formula, space group, case, functional, remark, result
scandium nickel borocarbide (ScNi2B2C), "I4/mmm, No. 139", "(100)-oriented surface, 5.0 Å slab", HSE06 hybrid DFT, -, work function 4.09 eV
CrIr5, -, "(10-10) film, about 12 Å thick ({11-20} on the underlying hexagonal axes), with Co for the outermost Ir", r2SCAN meta-GGA, "doubtful: the cells may be in different spin or electronic states, so their differences needn't come from the stated change", density of states within about 0.2 eV of the Fermi level 0.978 states/eV per atom
Al3InAsSb3, "P1, No. 1", "sulfur dopant on an arsenic site, 1-in-4 replacement", r2SCAN meta-GGA, -, substitution energy 0.45 eV
WPt2Ni, I4/mmm, "(100) surface, 7.6 Å film", GGA-PBEsol, -, work function 5.46 eV
Ga5RuY, "P4/mmm, No. 123", "silver dopant on a ruthenium site, 1-in-4 replacement", HSE06 hybrid DFT, -, density of states within about 0.4 eV of the Fermi level 0.258 states/eV per atom
Sn4GeSSe9, P1, "neutral S interstitial, 30-atom cell", rVV10, -, largest shift of a host atom 0.696 Å
AlGa4Ir, "I4/mcm, No. 140", -, r2SCAN meta-GGA, -, energy of formation -0.35 eV per atom
Bi2Ag9Y, "C2/m, No. 12", "neutral antisite yttrium on the silver sublattice (site 1 of 3), 36-atom host supercell, chemical potentials taken from the elemental phases", DFT-LDA, doubtful: it includes the strain energy of another functional's geometry, defect formation energy -1.58 eV
PtAg3, Pm-3m, "Lu substituting for Pt, 1 in 8", HSE06 hybrid DFT, doubtful: it includes the strain energy of another functional's geometry, substitution energy -0.49 eV
Mg3Si2, -, "(100)-cut slab, thickness of about 8 Å, with substitution of the outermost Mg by Zn", GGA-PBEsol, -, work function 3.88 eV
Pt3CoFe4, "C2/m, No. 12", -, BEEF-vdW, -, density of states within about 0.4 eV of the Fermi level 0.890 states/eV per atom; spin polarisation near the Fermi level -56.62 %; largest spin moment on one atom 2.889 μB
HgMnRb2Cl6, "I4/mmm, No. 139", "sulfur dopant on a chlorine site, 1-in-18 replacement", HSE06 hybrid DFT, not the ground state, theoretical widest gap near the Fermi level 1.075 eV; theoretical gap between filled and empty levels 1.075 eV; net spin moment of the cell 14 μB; largest spin moment on one atom 4.529 μB